formula & space group & case & theory & remark & result \\
\hline
trigonal LuAl2Si2 & P-3m1 & - & PBEsol+D3 & - & density of states within about 0.2 eV of the Fermi energy 0.287 states/eV per atom \\
rhombohedral SrLaNS & R3m & - & GGA-PBEsol & - & bulk elastic modulus 83 GPa \\
tetragonal K3Au2I & P4/mmm & - & rSCAN & doubtful: it includes the strain energy of another functional's geometry & formation enthalpy -0.8 eV/atom \\
orthorhombic MgCdSeS & Pmm2 & -2.25% (001) biaxial strain & HSE03 & - & wavenumber of the lowest-lying optical phonon at the Brillouin zone centre (negative if imaginary) 29.22 cm^-1 \\
orthorhombic Pb2SnSTeSe & Imm2 & - & GGA-PBEsol & doubtful: it relaxed to a cell whose proportions differ from the given one's by over 8%; without LO-TO splitting & highest Γ-point phonon frequency 170 cm^-1 \\
Rb4HCl2Br & P2/m & -1% uniaxial strain along [100] & HSE & - & computed bandgap 4.5 eV \\
MgTaCo2 & P4/mmm & +1.6% biaxial strain in the (001) plane & MS-B86bl & - & density of states within about 0.2 eV of the Fermi energy 0.539 states/eV per atom; Fermi velocity averaged over the Fermi surface 3.675 10⁵ m/s; degree of spin polarisation around E_F 28.92 %; maximum site-projected spin moment 0.973 μB \\
monoclinic CdThBr6 & C2/m & - & rVV10 & - & computed min. direct gap 2.705 eV \\
tetragonal Y3PdCu2 & P4/mmm & - & PET-MAD-S 1.6 (machine-learned potential) & - & G_H 32.23 GPa; polycrystalline Young's modulus (Hill) 84.53 GPa; elastic tensor component C11 121.9 GPa; elastic tensor component C12 50.70 GPa; elastic tensor component C13 51.66 GPa; elastic tensor component C33 120.2 GPa \\
TaCu3 & P4/mmm & on the lattice of FeCu3 & r²SCAN & - & density of states within about 0.4 eV of the Fermi energy 1.196 states/eV per atom; maximum zone-centre phonon frequency ω_max of the modelled cell 254.6 cm^-1 \\
orthorhombic RuPt & Pmmn & - & MACE-MPA-0 (machine-learned potential) & - & volume 15 A^3/atom \\
rhombohedral KMoCl6 & R-3 & - & PET-OMat-S (machine-learned potential) & - & formation enthalpy -1.3 eV/atom \\
hexagonal VCoGe & P6_3/mmc & -1.6% (0001) biaxial strain & AM05 & - & volume 12 A^3/atom \\
rhombohedral GaAl2BP4 & R3m & -1.2% (0001) biaxial strain & r²SCAN & - & wavenumber of the lowest-lying optical phonon at the Brillouin zone centre (negative if imaginary) 80.15 cm^-1; ε_∞ (isotropic average) 8.593; polarization-averaged long-wavelength refractive index 2.931 \\
Mg4HgS5 & R3m & - & PET-MAD-S 1.6 (machine-learned potential) & - & wavenumber of the lowest-lying optical phonon at the Brillouin zone centre (negative if imaginary) 29.49 cm^-1; direction-averaged lattice contribution to the thermal conductivity at 300 K 6.426 W m-1 K-1; κ_L (⊥ c, 300 K) 9.015 W m-1 K-1; c-axis κ_lat at 300 K 1.247 W m-1 K-1; isotropic average of the lattice thermal conductivity tensor at 300 K in the absence of isotopic disorder 6.677 W m-1 K-1 \\
tetragonal LaYSbC2 & I4mm & - & DFT-LDA & doubtful: it includes the strain energy of another functional's geometry & formation enthalpy 0.4 eV/atom \\